DFT results

When holes in double perovskite strontium yttrium tantalate is calculated with r2SCAN with spin–orbit coupling (remark: The holes are so heavy that they may hop rather than move in bands, which the calculation assumes), the thermoelectric power (TEP) at 600 K with doping of 1e+18 per cubic centimetre is 863 uV/K, the thermoelectric power (TEP) at 600 K with doping of 1e+19 per cubic centimetre is 665 uV/K, the thermoelectric power (TEP) at 600 K with doping of 1e+20 per cubic centimetre is 466 uV/K and the thermoelectric power (TEP) at 600 K with doping of 1e+21 per cubic centimetre is 269 uV/K. When hexagonal ordered Sr0.5Ca0.5P (P-62m, No. 189) is calculated with r2SCAN and r2SCAN+rVV10 (remark: signs depend on the cell's orientation), the r11^ion is 0.19 pm/V.